r²SCAN+D3(BJ) run on TiBrI2 in Amm2, Pb substituting for Ti, 1 in 8 finished: unit-cell parameter a = 6.547 Å, lattice parameter b = 11.99 Å, average distance from the impurity site to the 7 nearest atoms = 3.145 Å, relative change in mean atomic volume = 4.289 %
r2SCAN run on monoclinic BaIn8Pt4Sr3 in Cm (remark: doubtful: it includes the strain energy of another functional's geometry) finished: E_mix (ref. BaPtIn2 and SrPtIn2, both Cmcm) = 5.031 meV per atom
PBEsol run on orthorhombic AgF5Mg2 in Cmcm, Cl_F defect (site 3 of 3), on 1 of 30 sublattice sites finished: substitution energy = 2.20 eV
PBEsol run on Ag3Al2Cu, (110)-cut slab, approximately 9 Å thick, indexed in the ordered unit cell, with Ir on the outermost Ag sites finished: mean nearest-neighbour (NN) spacing = 2.528 Å, geometric thickness (center to center of the outermost atoms) = 6.799 Å, distance from a substituted site to the nearest host atom in the film = 2.325 Å
PBEsol run on K₃Sb₂ in C2/c, monoclinic, rubidium at the potassium position (14-fold site), site fraction 1/18 finished: N(E) within ~0.4 eV of EF = 0.680 states/eV per atom
r2SCAN run on A15 IrNb3, vanadium incorporated on the Ir sublattice, on 1 of 8 sublattice sites finished: N(E) within ~0.4 eV of EF = 0.694 states/eV per atom
rev-vdW-DF2 run on monoclinic Al2Ga3InTe6 in Cm finished: ΔEf = -0.35 eV atom⁻¹
r²SCAN+rVV10 run on Al2MnWO8 in Cmmm finished: ΔEf = -2.67 eV atom⁻¹